Simulation summary

* BaSrTiSnO6 [I-4]: DFT (PBE) mean electron mass 0.52 m_e
* stannite CuZn2GaS4, uniaxially strained by +2% along [001]: DFT (PBEsol) mean electron mass 0.15 m_e
* Pb3Si3N8 [R3, no. 146]: vdW-DF-cx mean electron mass 0.14 m_e
* tungsten sulfoselenide [P-6m2, no. 187]: PBE+D3(BJ) mean electron mass 0.56 m_e
* Sn3HfTi2O9 [P4mm, no. 99]: DFT (PBE) mean electron mass 1.12 m_e
* ordered Sn0.75Ge0.25O2 [P2, no. 3], uniaxially strained by +1% along [010]: DFT (PBE) mean electron mass 0.13 m_e
* TaNbO5 [Pmc2_1, no. 26], -4.5% strain along [100], no Poisson relaxation: DFT (r2SCAN) mean electron mass 0.61 m_e
* Ag3NaS2 [Ibam, no. 72], lattice parameters set to Ag3CuS2 values: DFT (LDA) mean electron mass 0.33 m_e
* AlGaO3 [R3c, no. 161], biaxially strained by +2.4% in the (0001) plane: DFT (PBE) mean electron mass 0.29 m_e
* Cd3Sc2SiO8 [Cm]: DFT (PBE) mean electron mass 0.26 m_e
* Cd3HgZnTe5 [Cm]: DFT (PBE) mean electron mass 0.05 m_e
* BaZnAsF [P4/nmm, no. 129], lattice parameters set to BaZnPF values: PBE+D3 mean electron mass 0.21 m_e